First-principles data

compound, symmetry, case, method, remark, formation enthalpy [eV]
MnB2TiO6, R-3, "Ti_Mn^{0} center, 40-atom simulation cell, with respect to the elemental phases", r2SCAN+rVV10, "doubtful: the run may have ended in a false, metastable or unconverged electronic or spin state", -1.33
TiMo2NbSe8, Pmm2, "neutral Ti-on-Mo antisite (site 2 of 2), 24-atom cell, from the pure elements", PET-OMAD-S (machine-learned potential), doubtful: it includes the strain energy of another functional's geometry, -0.55
Co2PtNi3, C2/m, "V_Pt^{0} center, 36-atom simulation cell, with respect to the elemental phases", MACE-MPA-0 (machine-learned potential), -, 2.04
Ba2Ag3In6, P31m, "In_Ba^{0} center, 33-atom simulation cell, with respect to the elemental phases", DFT-r2SCAN, -, 2.52
Au4CuInSn6, P1, "V_Sn^{0} center (next to 4 Au and 2 Cu), 24-atom simulation cell, with respect to the elemental phases", SevenNet-l3i5 (machine-learned potential), -, 0.90
MgAg5Ga6, C2/m, "Mg_Ga^{0} center (site 2 of 2), 36-atom simulation cell, with respect to the elemental phases", PET-OMAD-S (machine-learned potential), -, -0.39
TaWMo2, P4/mmm, "V_Ta^{0} center, 32-atom simulation cell, with respect to the elemental phases", OFR2, doubtful: it includes the strain energy of another functional's geometry, 4.91
Ti3VSi2Ge2, Pmmm, "v_Ti^{0} center (site 3 of 3), 32-atom simulation cell, with respect to the elemental phases", DFT-HSE06, doubtful: it includes the strain energy of another functional's geometry, 2.33
Mg4RhNi, I422, "neutral O interstitial, 24-atom cell, from the pure elements", DFT-HSE06, doubtful: it includes the strain energy of another functional's geometry, -3.42
Hf2Ga2Al, P4/mbm, "neutral Al vacancy, 40-atom cell, from the pure elements", DFT-r2SCAN, -, 1.93
Y6GaTe5, C2/m, "V_Te^{0} center (site 2 of 3), 36-atom simulation cell, with respect to the elemental phases", mBEEF, doubtful: it includes the strain energy of another functional's geometry, 3.79
Hf2GaN, R3m, "neutral Ga vacancy, 28-atom cell, from the pure elements", vdW-DF3-opt2, doubtful: it includes the strain energy of another functional's geometry, 3.13
Zr2TaWC4, P2/m, "V_C^{0} center (next to 1 Ta, 2 W and 3 Zr), 32-atom simulation cell, with respect to the elemental phases", DFT-HSE06, doubtful: it includes the strain energy of another functional's geometry, 0.08
Cd3Se2Te, I-4m2, "neutral Cd interstitial, 30-atom cell, from the pure elements", DFT-HSE06, -, 2.37
Ga2NAs, Pm, "V_As^{0} center (site 3 of 3), 24-atom simulation cell, with respect to the elemental phases", DFT-PBEsol, -, 1.41
Ga6AlAsSb6, R3m, "Al_Sb^{0} center (site 5 of 6), 42-atom simulation cell, with respect to the elemental phases", DFT-PBEsol, -, 1.55
Ag8In2Sn, P-1, "V_In^{0} center, 33-atom simulation cell, with respect to the elemental phases", DFT-PBEsol, -, 0.91
ordered Hg0.5Zn0.5C2N2Se2, P1, "V_N^{0} center, 28-atom simulation cell, with respect to the elemental phases", DFT-HSE06, -, 3.07
PtPdAl, Pnma, "Pt_Pd^{0} center, 24-atom simulation cell, with respect to the elemental phases", PET-MAD-S 1.6 (machine-learned potential), -, -0.08
BaSbAs2, C2/m, "H_i^{0} center, 32-atom simulation cell, with respect to the elemental phases", PBEsol+D3(BJ), doubtful: it includes the strain energy of another functional's geometry, 0.56
Ag5InF8, I-4, "V_Ag^{0} center (4-fold site), 28-atom simulation cell, with respect to the elemental phases", DFT-r2SCAN, doubtful, 1.09
MgRh2Si, P4/mmm, "Rh_Si^{0} center, 32-atom simulation cell, with respect to the elemental phases", DFT-HSE06, doubtful: it includes the strain energy of another functional's geometry, 2.46
Nb2PtPd9, P4/mmm, "Pt_Pd^{0} center (site 3 of 4), 24-atom simulation cell, with respect to the elemental phases", DFT-HSE06, doubtful: it includes the strain energy of another functional's geometry, -0.36
Rb2CoSe2, Ibam, "V_Se^{0} center, 30-atom simulation cell, with respect to the elemental phases", r2SCAN+rVV10, not the ground state; doubtful: it includes the strain energy of another functional's geometry, 3.16
LaCu2Zn2, I4/mmm, "V_Zn^{0} center, 25-atom simulation cell, with respect to the elemental phases", DFT-HSE06, doubtful: it includes the strain energy of another functional's geometry, 0.85
Nb3Ge2, P4/mbm, "Ge_Nb^{0} center (6-fold site), Ge-rich environment, 30 atoms per supercell", MACE-MPA-0 (machine-learned potential), doubtful, 1.73
Mg2Ga5, I4/mmm, "Ga_Mg^{0} center, Mg-rich environment, 28 atoms per supercell", SevenNet-0 (machine-learned potential), -, 0.59
Ti3TaN, Pm-3m, "V_Ta^{0} center, 40-atom simulation cell, with respect to the elemental phases", DFT-HSE06, doubtful: it includes the strain energy of another functional's geometry, 2.31
ordered Cd0.5Zn0.5Se0.5Te0.5, P1, "V_Zn^{0} center (site 2 of 4), 32-atom simulation cell, with respect to the elemental phases", DFT-r2SCAN, -, 3.11
La3Rh2AgIn3, P31m, "Rh_La^{0} center, 27-atom simulation cell, with respect to the elemental phases", DFT-r2SCAN, -, 2.43
ordered Sn0.375Ge0.25Si0.375, Pmm2, "Ge_Sn^{0} center (site 2 of 3), 32-atom simulation cell, with respect to the elemental phases", rSCAN, -, -0.17
Hf3Zr3VBi2, P31m, "neutral vanadium self-interstitial, 27-atom simulation cell, with respect to the elemental phases", DFT-HSE06, doubtful: it includes the strain energy of another functional's geometry, 2.62